Task: estimate the HSE06 ΔSCF on r²SCAN+rVV10 geometries result for a C atom (bonded to 3 H and N; 2.0 Å above the adsorbate-free surface's top heavy atom) of intact adsorbed SiMe3(NMe2) on clean β-Si3N4(0001) surface (surface coverage 0.67 nm⁻²) (remark: not checked against measurements; the surface is metastable, as it has a lower form; at best metastable, as a reacted form is lower).
Answer: C 1s core-level shift relative to C bonded to 3 H and one N in gas-phase SiMe3(NMe2) 0.26 eV

Task: estimate the PBE0-D3(BJ) on r²SCAN+rVV10 geometries result for the reaction Al-O + H2 → Al-H + H-O of one molecule with one Al-O bond in amorphous Al2O3 (mean over 3 typical bonds) (remark: the same calculation in r2SCAN+rVV10 missed its lab check on reaction energies; a learned potential made the glass; the search is unsure in glasses with a metal; many such bonds gave no path; at some sites the attacked bond doesn't fully break).
Answer: ΔE_rxn (vs. free molecule + empty glass, negative = favourable) 1.63 eV

Q: What does HSE06 ΔSCF on r²SCAN geometries give for a Ga atom (with a share of the trapped electrons; neighbours O at 1.89, 1.93 and 1.98 Å; nearest metal Zn at 2.56 Å; 1.68 Å from the defect) at an O vacancy (charge 0; the missing O was bonded to 1 In, 1 Ga and 2 Zn; nearest metals Zn at 1.7 Å, Zn at 1.7 Å, Ga at 1.7 Å, In at 2.4 Å and In at 3.4 Å) in InGaZnO4 (amorphous, quench rate = 270 K/ps) (remark: not checked against measurements; a learned potential made the glass; includes a lasting rearrangement of the glass)?
A: The ΔBE(Ga 2p) relative to the Ga mean in the defect-free film is -0.65 eV.

Q: What does r²SCAN+rVV10 give for a surface Ru atom (bonded to H, O and 9 Ru; 1.1 Å below the adsorbate-free surface's top heavy atom; one of 2 alike) beside reacted BH3 (split into BH2 (on O and Ru) and H (on Ru)) on Ru(0001) surface with a 1/4 ML p(2×2) oxygen adlayer in hcp hollow sites (surface coverage 0.99 nm⁻²) (remark: other products may be lower)?
A: The Ru-H bond distance is 1.85 Å, the Ru-O bond distance is 2.01 Å, the shortest Ru-Ru bond distance is 2.58 Å and the longest Ru–Ru bond length is 2.83 Å.

Q: What does RPBE//rev-vdW-DF2 give for the reaction Mo(PhMe)2(g) + 7 HCHO(g) → Mo(s) + 7 C2H2(g) + 7 CO(g) + 8 H2(g) (remark: this method missed its lab check, putting depositions too far uphill)?
A: The electronic energy change of the reaction, ΔE is 16.99 eV, the Gibbs free energy change at 200 °C for gaseous reactants and products each at 1 bar is 5.18 eV, the Gibbs free energy change at 300 °C for gaseous reactants and products each at 1 bar is 3.14 eV and the Gibbs free energy change at 400 °C for gaseous reactants and products each at 1 bar is 1.08 eV.

Q: What does PBE0-D3(BJ)//ωB97X-D3(BJ) give for gaseous ZnCpEt (name: (cyclopentadienyl)(ethyl)zinc) (remark: not checked against measurements; the ion is at best metastable)?
A: The adiabatic EA with rearrangement of the anion is -0.11 eV and the VDE of the anion after isomerisation is 0.89 eV.

Task: estimate the rev-vdW-DF2//r²SCAN+rVV10 result for the reaction 1/2 H2(g) → H(surface) on AlN(10-10) surface carrying 8.6 adsorbed hydrogen atoms per nm², with no adsorbates beforehand (cell area 0.93 nm²) (remark: not checked against measurements).
Answer: mean reaction energy between zero coverage and this coverage -0.82 eV and mean energy change of the reaction on going from 6.5 nm⁻² to this coverage -0.87 eV

Task: estimate the PBE0-D3(BJ) result for gaseous AlF3(AsH3).
Answer: Al-L bond length (L bound through F) 1.650 Å, Al-L bond length (L bound through As) 2.586 Å, IAO net atomic charge on the central aluminum atom 1.55 e and q(Al) of the central atom from Bader analysis 2.54 e